| formula | case | functional | remark | Bader charge of C (ground state) [e] | Bader charge of C (with the core hole, counting its charge) [e] | adsorbate's gain of Bader electrons with the core hole (which overstates the charge transfer) |
|---|---|---|---|---|---|---|
| bare (010) β-Ga2O3 | C atom (in CH3; bonded to 3 H, and to Ga of the surface) of reacted GaMe3 (split into C2H6Ga (on O) and CH3 (on Ga)), coverage 0.73 per nm² | r2SCAN on r2SCAN+rVV10 geometries | the surface is metastable, as it has a lower form; other products may be lower | -0.46 | -1.25 | 0.39 |